| compound | symmetry | functional | bulk modulus [GPa] |
|---|---|---|---|
| Cr₃NiSi₄ | R3 | SevenNet-0 (machine-learned potential) | 160 |
| La₂Ag₂Cu | C2/m | PET-MAD-S 1.6 (machine-learned potential) | 61 |
| AlIn₅P₄Sb₂ | Cm | MACE-MPA-0 (machine-learned potential) | 58 |
| Pb5CdSe3S3 | P4/mmm | r2SCAN | 52 |
| CaSc₂In₄ | I4/mmm | PET-OMat-S (machine-learned potential) | 52 |
| Heusler MnRh₂Si | - | r2SCAN | 228 |
| Zr₂CoAs₂ | P6₃/mmc | SevenNet-l3i5 (machine-learned potential) | 152 |
| Ti₃TaCo₄Cu₄ | Pmm2 | EAM (force field) | 135 |
| BaRh₃Ge₂ | P6/mmm | PBEsol | 142 |
| MgZrCoIn | F4̄3m | SevenNet-0 (machine-learned potential) | 114 |
| Sc3PdNi2 | P4/mmm | MACE-MPA-0 (machine-learned potential) | 107 |
| AuAlS₂ | P4₂/m | r2SCAN | 12 |
| La₂ZrN₂Se₂ | I4/mmm | PET-OMat-S+D3(BJ) (machine-learned potential) | 105 |
| C₈H₆Te₂ | P2₁/c | HSE06+D3(BJ) | 11 |
| Hf₃TiP₄ | P3m1 | PET-OMAD-S (machine-learned potential) | 146 |
| Y2CuO4 | I4/mmm | PBEsol | 159 |